DFT results

* neodymium orthoferrite perovskite: optB86b-vdW (remark: in its own antiferromagnetic order; 4f moments left out) magnetic moment 0.0 μ_B/atom
* elpasolite cesium sodium iron chloride: revTPSS (remark: in its own antiferromagnetic order) magnetic moment 0.0 μ_B/atom
* orthorhombic perovskite terbium orthoferrite: r2SCAN0 (remark: in its own antiferromagnetic order; 4f moments left out) magnetic moment 0.0 μ_B/atom
* manganese(II) bromide in P-3m1: optB86b-vdW (remark: in its own antiferromagnetic order) magnetic moment 0.0 μ_B/atom
* CdEuGeS4 in Ama2: r2SCAN0 (remark: in its own antiferromagnetic order) magnetic moment 0.0 μ_B/atom
* C14 Mn2Sc: revTPSS (remark: in its own antiferromagnetic order) magnetic moment 0.0 μ_B/atom
* LaOs4Sb12 in Im-3: r2SCAN+D3 magnetic moment 0.0 μ_B/atom
* Ge3V5 in I4/mcm: rVV10 magnetic moment 0.0 μ_B/atom
* GdCOB in Cm: AM05 magnetic moment 0.4 μ_B/atom
* titanium dibromide in P-3m1: r2SCAN0 (remark: in its own antiferromagnetic order) magnetic moment 0.0 μ_B/atom
* CuAl2-type dimanganese boride: MS2 (remark: in its own antiferromagnetic order) magnetic moment 0.0 μ_B/atom
* rutile nickel fluoride: optB86b-vdW (remark: in its own antiferromagnetic order) magnetic moment 0.0 μ_B/atom